Computed values

Crystal  System  Theory  Remark  Segregation energy from a substitutional site in bulk NiSi (negative if bound) (most stable site) [eV]
Sn replacing Si at the (011) twin boundary in NiSi with the MnP structure  one solute atom per 0.66 nm²  RPBE  not checked against measurements  -0.13